Computed values

substitutional Mg atom in the top layer of W(100); rev-vdW-DF2; height of Mg above the clean surface's top atoms 0.43 Å; displacement of Mg from the lattice site 0.53 Å; distance from Mg to the nearest W 2.91 Å; Bader charge of Mg 1.28 e; largest displacement of a host atom 0.22 Å
OH-terminated amorphous SiO$_2$ (4.1 OH nm⁻²), reaction O-H* + Hf(NMe2)4 → O-Hf(NMe2)3* + HNMe2 (Hf(NMe2)4 = tetrakis(dimethylamido)hafnium) at a full inhibitor layer of butyl(dimethylamino)dimethylsilane (bound by SiMe2(nBu)(NMe2) + H* → SiC6H15* + C2H7N; 2.1 per nm²), less one molecule per cell,, 1.45 nm² supercell, gas pressure 10 Pa; transition-state theory on optB88-vdW//r²SCAN+rVV10 (remark: not checked against measurements; from a constrained structure, not a true saddle; one patch of a glass that a learned potential made; the slab has a lower form; with estimated vibrations); log10 of the net rate per site in s⁻¹, ignoring competing reactions (150 °C) 4.1; log10 of the net rate per site in s⁻¹, ignoring competing reactions (250 °C) 4.1; log10 of the net rate per site in s⁻¹, ignoring competing reactions (350 °C) 4.0
an adlayer of CH3 on Si-terminated NiSi2(111), 1.15 nm² cell; r²SCAN+rVV10//rev-vdW-DF2 (remark: not checked against measurements; may be far too high, as forms that rebuild the surface were set aside); mean adsorption energy per adsorbate (negative if bound) (10.4 per nm²) -1.94 eV
cyclo[CH(O)CHCHCHCHCH]* → C$_6$H$_6$* + O* on Ru(10$\bar{1}$5); optB88-vdW//rev-vdW-DF2 (remark: not checked against measurements); reaction energy (each species adsorbed separately) -1.39 eV
wurtzite GaN, complex of Ca on the Ga site and Li on the Ga site (Ca$_{Ga}$–Li$_{Ga}$), charge -2, Cs symmetry, local vibrational mode: the 3rd highest of 5 found about its light atoms, in a phonon gap; r2SCAN (remark: the defect has a further local mode, which wasn't calculated; further local modes may be missing); share of the mode's kinetic energy (on the defect's Li) 0.24; share of the mode's kinetic energy (on an N 1.99 Å from the defect's Li, the higher in share of 2 such) 0.16; share of the mode's kinetic energy (on an N 2.02 Å from the defect's Li) 0.12; share of the mode's kinetic energy (on an N 2.04 Å from the defect's Li) 0.07; share of the mode's kinetic energy (on a nearby Ca) 0.07; share of the mode's kinetic energy (on an N 1.99 Å from the defect's Li, the lower in share of 2 such) 0.07
non-crystalline InGaZnO$_4$ formed by cooling at 3 kelvin per picosecond, Zn atom (bonded to 4 O at 1.92 to 2.02 Å), melt-quench model no. 1, without defects; LAK on r²SCAN geometries (remark: such values missed their lab check; a learned potential made the glass); quadrupole coupling C_Q of ⁶⁷Zn 13.8 MHz
the aqueous cleavage of the Si-N bond of Si(NH2)3-NHSiH3 (a cluster model of silicon nitride) by water (helped by H2SO4), 3 further explicit waters, etchant at 1 mol/L, its parts already together, associative path; ωB97M-V/SMD//B3LYP-D4 (remark: this method missed its lab check); electronic energy of the reactant complex relative to the separated reactants -99.0 kJ/mol; electronic energy of the first transition state relative to the separated reactants (Si-O forms) -100.2 kJ/mol; electronic energy of the first intermediate relative to the separated reactants (adduct) -136.8 kJ/mol; electronic energy of the second transition state relative to the separated reactants (H transfer) -134.2 kJ/mol; electronic energy of the second intermediate relative to the separated reactants (adduct) -168.6 kJ/mol; electronic energy of the third transition state relative to the separated reactants (H transfer) -162.8 kJ/mol
amorphous Al$_2$O$_3$ with a surface OH density of 7.2 nm⁻², surface Al atom (bonded to 5 O, and to N of the adsorbate; 1.8 Å below the adsorbate-free surface's top heavy atom) beside intact adsorbed SiH3(NEt2), coverage 0.90 × 10¹⁴ cm⁻²; r²SCAN ΔSCF on r²SCAN+rVV10 geometries (remark: its lab check passed, but had no case like this; one small patch, and a learned potential made the glass; the surface is metastable, as it has a lower form); core-level Al 2p3/2 binding-energy shift (relative to the substrate's own line) 0.68 eV; initial-state part of the Al 2p3/2 shift (relative to the substrate's own line) 0.71 eV; final-state (screening) part of the Al 2p3/2 shift (relative to the substrate's own line) -0.03 eV
wurtzite AlN alloyed with Sc at 41.7% of the cation sites, (0001) film, +3% biaxial strain, one Al$_{28}$Sc$_{20}$N$_{48}$ SQS, lowest-barrier unconstrained switching path found, 48 f.u.; HSE06 on r²SCAN+rVV10 geometries (remark: not checked against measurements); switching barrier 22.4 meV per formula unit
gas-phase dissociative ionization e⁻ + SnH3Me → SnH2Me + H⁺ + 2 e⁻; B2GP-PLYP-D3(BJ)//ωB97X-D3(BJ) (remark: not checked against measurements); thermochemical threshold energy at 0 K 16.73 eV
the gas-phase reaction Ru(CO)5 → Ru(CO)4 + CO; r²SCAN+rVV10//PBE0-D3(BJ) (remark: the same calculation in ωB97M-V missed its lab check); reaction enthalpy at 298 K 147.4 kJ/mol
Ge (space group No. 227), (111) biaxial tension, equal in-plane strains, zero out-of-plane normal stress; HSE06 on r²SCAN geometries (remark: on a coarse k-mesh that may miss the band edges); band gap (at r2SCAN's highest stress) 0.00 eV
SiH$_2$(GeH$_3$)-H + OH⁻ (aqueous Si-H cleavage, SiGe cluster model), 3 added explicit waters, c(etchant) = 1 mol/L, along the associative path; ωB97M-V/SMD//B3LYP-D4 (remark: this method missed its lab check); electronic energy of the product complex relative to the separated reactants -92.4 kJ/mol
Langmuir–Hinshelwood step HCOOH* + O* → HCOO* + OH* on the (110) surface of Mo precovered with 10.7 O per nm², periodic surface cell of 1.12 square nanometres; optB88-vdW//rev-vdW-DF2 (remark: the same calculation in rev-vdW-DF2 missed its lab check on clean surfaces' barriers; the layer has a lower arrangement that the search missed); reverse activation barrier from the separately adsorbed products 0.85 eV; energy of the transition state less that on the clean surface, both relative to the gas 1.01 eV
bare copper(111), tetrakis(dimethylamido)hafnium adsorbed on a full inhibitor layer of butylamine (bound by BuNH2 → C4H10N* + ½ H2; 6.1 per nm²), less one molecule per cell,, 1.48 nm² supercell, gas pressure 10 Pa; transition-state theory on r²SCAN+rVV10 (remark: not checked against measurements; with estimated vibrations); log10 of the equilibrium fractional coverage by the intact molecule, ignoring reactions (250 °C) -9.9
monoclinic HfO$_2$, Ni on the Hf site (Ni$_{Hf}$), charge +2, spin 1, about C1 symmetry, nucleus: Hf with 7 O at 2.02 to 2.33 Å, 2.33 Å from the atom with the most spin; PBEsol on HSE06 geometries (remark: hardly checked against measurements for such a metal; a lower, rearranged state exists; the isotropic part lacks core polarization); isotropic ¹⁷⁷Hf hyperfine coupling a -10.7 MHz; axial ¹⁷⁷Hf hyperfine coupling b (A∥ = a + 2b) 0.42 MHz